CHCCHCO* → CHCCH* + CO* on Al/Ru-terminated RuAl(110) by rev-vdW-DF2 (remark: not checked against measurements) -> ΔE_r (each adsorbed species calculated separately) -0.19 eV
wurtzite aluminium nitride, pair made of an O dopant on a N site and a Ti dopant on an Al site, charge 0, spin 1, about Cs symmetry, nucleus: Ti with 3 N at 2.06 to 2.14 Å and 1 O at 2.16 Å, part of the defect and with the most spin by r²SCAN on HSE06 geometries -> N↑ − N↓ in the atom's Voronoi cell 1.595 electrons
hydrolysis of GeH(SiH3)(OH)–SiH3 (a cluster mimicking SiGe) at the Ge–Si bond promoted by NH3(aq), with 3 extra explicit water molecules and 1 M etchant, via an associative route by ωB97M-V/SMD//B3LYP-D4 (remark: this method missed its lab check) -> ΔE_el(separated reactants → product complex) -45.8 kJ mol⁻¹
SiO2 on Si0.75Ge0.25(110) pseudomorphic to Si, O atom (bonded to 1 B at 1.36 Å and 1 Si at 1.62 Å with an angle of 130°; bonded to the added B; 5.2 Å into the amorphous SiO2 from the interface) at a Si dangling bond (backed by three O) with B in place of the Si (charge 0; 4.1 Å into the amorphous SiO2 from the interface) in a stack by HSE06 (remark: one small model of the interface) -> IAO partial charge on O in the ground state -0.71 e
individual Os atom on the (100) surface of Ir by transition-state theory on PBEsol with r²SCAN+rVV10's prefactor (remark: the same calculation in r2SCAN+rVV10 missed its lab check on barriers; the prefactor is assumed, and may be tenfold off) -> surface exchange rate per path for the adatom at 25 °C 8.2 s⁻¹, surface exchange rate per path for the adatom at 100 °C 1600 s⁻¹, surface exchange rate per path for the adatom at 250 °C 670000 s⁻¹, surface exchange rate per path for the adatom at 400 °C 1.9e+07 s⁻¹
aqueous oxidation of the Si-Si bond of Si(BH3⁻)(SiH3)(OH)-SiH3 (a cluster model of silicon with boron) by H2O2, 3 further explicit waters, etchant at 1 mol/L, a second alternative to the lowest path found, multistep oxidation by LC-ωPBE-D3(BJ)/SMD//B3LYP-D4 (remark: this method missed its lab check; rough, as a constrained structure stands in for a saddle) -> maximum Gibbs energy rise from the reactants or any minimum to a later transition state at 25 °C 154.5 kJ mol⁻¹
antipolar o-ZrO2 (Pbca) with 6.25% Sr cation substitution compensated by 3.12% vacancies on the O sublattice, polar-phase (001) in-plane lattice, ε_∥ = 0%, this phase in its lowest-energy epitaxial orientation, single quasirandom Zr30Sr2O62 supercell by r2SCAN (remark: not checked against measurements) -> theoretical electronic band gap (counting any defect levels) 4.16 eV
Cd-substituted wurtzite ZnO (8.33% cation-site substitution), (0001)-oriented film at -2% biaxial strain, single Zn44Cd4O48 special quasirandom structure by r2SCAN (remark: not checked against measurements) -> a-axis lattice constant 3.202 Å, lattice constant c 5.359 Å
In-Ga-Zn oxide (amorphous, 1:1:4 metal atomic ratio), O atom (bonded to 4 Zn; 2.92 Å from the defect) at interstitial H (charge -1; as a hydroxyl; nearest metals Zn at 2.3 Å, Zn at 2.5 Å, Zn at 2.5 Å, Zn at 2.6 Å and Ga at 2.9 Å) by r2SCAN (remark: such values missed their lab check; a learned potential made the glass; it may ionize in a larger cell; metals trap two of the electrons, and in HSE06 such forms are almost never as stable as charge +1; includes a lasting rearrangement of the glass) -> ¹⁷O QCC (C_Q) -1.86 MHz, EFG asymmetry parameter η 0.51
cubic yttrium sesquioxide in Ia-3, cubic, N dopant on an O site, total spin moment of 2 μB in the +3 charge state and 1 μB in the +2 charge state by r2SCAN (remark: it has rearranged away from the named sites; one charge is never the lowest (negative U); the host also self-traps holes; from an extrapolated curve; such barriers missed their lab check, and real ones can be far lower) -> Marcus hole-capture barrier, q = +2 0.10 eV
interstitial O near the interface of amorphous HfO2 on amorphous InGaZnO4, 0.8 Å into the amorphous InGaZnO4 from interface 2, bonded to 1 Hf + 1 In + 1 O at charge +1, bonded to 1 Ga + 2 Hf at charge -2 by HSE06 (remark: one site in one model; this method missed its lab check) -> one third of the trace of the 17O hyperfine tensor A, atom with the most spin, charge state +1 -45.4 MHz
OH-terminated SiO2(101) (α-cristobalite, single silanols, 4.9 OH nm⁻²), etch step (*O)3Si(CH3) + HF(g) + H2O(g) → (*O)3SiF + CH4(g) + H2O(g) (HF replacing CH3, with H2O as the proton's relay), computational cell spanning 1.63 nm² in the surface plane by HSE06-D3(BJ)//r²SCAN+rVV10 (remark: other bonds change too) -> theoretical thin-slab band gap including surface states after the reaction step and removal of any gaseous product 7.65 eV, slab HOMO energy vs. vacuum after reaction, with any gas-phase product removed -9.13 eV, lowest unoccupied eigenvalue of the reacted slab, referenced to the vacuum level, with no gas-phase products present -1.47 eV
baddeleyite-type hafnium(IV) oxide, pair made of an Al dopant on a Hf site and a Sn dopant on a Hf site, charge 0, spin 1/2, about C1 symmetry, nucleus: O with 1 Sn at 2.04 Å and 2 Hf at 2.07 to 2.17 Å, 2.77 Å from the atom with the most spin by PBEsol on HSE06 geometries (remark: a lower, rearranged state exists) -> ¹⁷O A_iso -4.64 MHz, anisotropic ¹⁷O hyperfine coupling constant b (A∥ = a + 2b) -9.83 MHz, oxygen-17 quadrupole coupling constant (QCC) -3.44 MHz, N↑ − N↓ in the atom's Voronoi cell 0.061 electrons
N3≡Ga• dangling bond near the Al2O3/Al0.25Ga0.75N(0001) interface, 0.9 Å into the Al0.25Ga0.75N from interface 1, the Ga face, (0001), of Al0.25Ga0.75N against Al2O3, total charge 0, reaction: Ga-H + NH3 → Ga-NH2 + H2 by RPBE (remark: one path at one site in one model; an end point may not be fully relaxed; not checked against measurements) -> forward energy barrier 0.90 eV, E_TS − E_FS 0.75 eV, reaction energy, ΔE 0.15 eV
bare Cu(111), band of the wag of CH2 bonded to C and S (mixed with the rock of CH3 bonded to C; one mode per cell) at the reacting site after the step EtSH → SEt* + H* (EtSH dissociates at a bond to H), 0.9 nm² cell by PBEsol (remark: not checked against measurements; the product may have lower forms) -> out-of-plane IR intensity per cell 8.8 km/mol
amorphous In2O3, O atom (bonded to 3 In at 2.10 to 2.11 Å), defect-free, quenched sample 5 by r2SCAN (remark: such values missed their lab check; a learned potential made the glass) -> ¹⁷O QCC (C_Q) 4.76 MHz, EFG asymmetry parameter η 0.58